formula; symmetry; case; functional; remark; electron affinity [eV]
ordered Ga0.75Al0.25As0.5Sb0.5(010) surface; No. 8; 10.5 Å slab; r2SCAN meta-GGA; -; 4.15
lithium peroxide (LiO); No. 62; (001) face, 12.3 Å slab; r2SCAN+rVV10; -; 2.06
Na4AgI5; R-3m; (11-20) surface, 4.5 Å film; HSE12; -; 2.18
ordered Mg0.5Cd0.5Te(110) surface; No. 26; 4.0 Å slab; r2SCAN meta-GGA; -; 3.04
CdSbO2Cl(010) surface; No. 11; 6.0 Å slab; DFT-LDA; -; 3.56
ordered GaP0.2As0.4Sb0.4(010) surface; No. 8; 8.2 Å slab; r2SCAN meta-GGA; -; 3.91
FeMoO4Cl; No. 129; 2D sheet, 1L; HSE06 hybrid DFT; not the ground state; 6.08
Gd2ZrO5; Cmcm; (001) surface, 10.9 Å film; r2SCAN meta-GGA; -; 0.98